Simulation summary

Formula  Symmetry  System  Method  Remark  Theoretical band gap [eV]
La$_4$N$_2$SSe$_2$  C2/m, No. 12  -  DFT-PBEsol  -  0.66
orthorhombic BeSiN$_2$  -  -  SCAN  -  5.79
(10$\bar{1}$0) Ga$_2$ZnAu$_2$La surface  P$\bar{3}$m1, No. 164  film thickness 11.4 Å  DFT-HSE06  -  0.00
Rb3RhF6  P-3m1  -  DFT-HSE06  -  4.72
(0 0 1) Ru$_2$W surface  I4$_1$/amd, No. 141  film thickness 11.7 Å  DFT-HSE06  -  0.00
(1 1 0) PdLaMg$_2$ surface  Cmcm, No. 63  film thickness 11.9 Å  DFT-PBEsol  -  0.00
Sc5Cu4Al  P4/mmm  -  DFT-PBEsol  -  0.00
(0 1 0) SnKH surface  P2$_1$/m, No. 11  film thickness 9.2 Å  DFT-HSE06  -  0.60
(10$\bar{1}$0) Al$_3$AuRh$_2$Zr$_3$ surface  P$\bar{6}$2m, No. 189  film thickness 12.5 Å  r2SCAN+SOC  -  0.00
Cu$_3$Pt$_2$Sc$_3$  P$\bar{6}$2m, No. 189  -  DFT-PBEsol  -  0.00
Sr4Al5Ga  Amm2  -  DFT-HSE06  -  0.00
Ti2VO6  Pnnm  (100) surface, 4.7 Å film  HSE12s  -  3.00
In$_2$Se  -  (001) film, around 9 Å in thickness  HSE12s  -  0.00
(11$\bar{2}$0) GaVO$_2$ surface  R$\bar{3}$m, No. 166  film thickness 6.9 Å  DFT-HSE06  -  0.00
(1 0 0) Al$_2$Ni surface  Immm, No. 71  film thickness 4.7 Å  DFT-PBEsol  -  0.00
CoFe$_3$  P4/nmm, No. 129  -  DFT-r2SCAN  -  0.00
Sn$_2$BeMgAs$_4$  I$\bar{4}$, No. 82  -  DFT-HSE06  -  1.27
BaCd2  Imma  (110) surface, 4.4 Å film  HSE12  doubtful  0.23
(10$\bar{1}$0) Cu$_2$Si surface  P$\bar{6}$2m, No. 189  film thickness 15.9 Å  HISS  -  0.00
HfCo2Ga5  I4/mmm  (100) surface, 9.8 Å film  DFT-PBEsol  -  0.00
(10$\bar{1}$0) AgAu$_2$RhSc$_4$ surface  R$\bar{3}$m, No. 166  film thickness 5.4 Å  HISS  -  0.00
Mo$_2$Ta$_8$NbTi  P$\bar{1}$, No. 2  -  DFT-PBEsol  -  0.00
(11$\bar{2}$0) AlInSe$_2$ surface  R3m, No. 160  film thickness 9.3 Å  HISS  -  1.26
Ru$_2$YGeSi  -  (100) film, around 8 Å in thickness  DFT-PBEsol  -  0.00
TaRh2  Cmmm  (010) surface, 6.0 Å film  DFT-HSE06  -  0.00
B$_4$P$_3$N  Imm2, No. 44  -  M06-SX  -  0.96
(11$\bar{2}$0) SnGe$_4$S$_2$Se$_3$ surface  R3m, No. 160  film thickness 7.8 Å  HISS  doubtful: the cells may differ in a second way, such as a distortion that only some of them made, so their differences needn't come from the stated change  1.48
Pd$_2$PtTe$_6$  -  (11-20) film, ~10 Å thick ({10-10} of the parent hexagonal lattice)  DFT-HSE06  -  0.00
(1 1 0) Pd$_4$Pt$_4$Fe surface  I4/mmm, No. 139  film thickness 17.4 Å  DFT-PBEsol  -  0.00
(0 0 1) Al$_8$Ir$_2$W surface  Immm, No. 71  film thickness 16.5 Å  r2SCAN+SOC  -  0.00
(1 1 0) IrTa$_8$ surface  I4/mmm, No. 139  film thickness 20.5 Å  HSE12s  -  0.00
RuPtNi2  P4/mmm  (110) surface, 5.6 Å film  DFT-HSE06  -  0.00